Task: estimate the Boltzmann transport at a constant relaxation time (r²SCAN's bands fitted to HSE06's, with spin-orbit coupling) result for Zn2SiO4-III [Pnma] (temperature: 900, bands: hse06, doping: 19).
Answer: Seebeck coefficient at 900 K and an electron concentration of 10¹⁹ cm⁻³ in the constant relaxation time approximation -320 uV/K, electron conductivity effective mass at 900 K and a carrier concentration of 10¹⁹ cm⁻³ 0.42 mₑ, electron Fermi-surface complexity factor (carrier density 10¹⁹ cm⁻³, T = 900 K) 0.9, (S²σ)_max for electron doping (CRTA, τ = 10 fs, T = 900 K) 13.2 μW/(cm K²), doping-optimised n-type power factor along the most favourable axis at 900 K for a 10 fs scattering time 13.9 μW/(cm K²) and n-type power factor anisotropy at 900 K (best-axis peak over worst-axis value at the same doping) 1.1